With MN12-SX, we obtain for ordered Ge1.5Si3.5C (Cm) a near-Fermi-level density of states (DOS, window half-width ≈ 0.4 eV) of 0.020 states/eV per atom.

With BLYP, we obtain for a neutral oxygen interstitial (O(i)) in HfPt8 (I4/mmm) (27-atom cell) a near-Fermi-level density of states (DOS, window half-width ≈ 0.4 eV) of 0.882 states/eV per atom.

Calculations on substitutional niobium on the vanadium site (Nb(V)) (3-fold site) in Ba3V2O3S4 (P63) (1 in 4) with DFT-PBEsol yield a near-Fermi-level density of states (DOS, window half-width ≈ 0.4 eV) of 0.262 states/eV per atom, a spin polarization ratio near the Fermi energy of 71.05 %, a total spin moment ms of the cell of 3.501 μB and a largest on-site spin moment of 1.510 μB.

With optB86b-vdW, we obtain for substitutional nitrogen on the carbon site (N(C)) (next to 1 Si and 3 Ti) in WTiSi3C5 (P3m1) (1 in 20) (remark: doubtful: the cells may differ in a second way, such as a distortion that only some of them made, so their differences needn't come from the stated change) a near-Fermi-level density of states (DOS, window half-width ≈ 0.4 eV) of 0.301 states/eV per atom.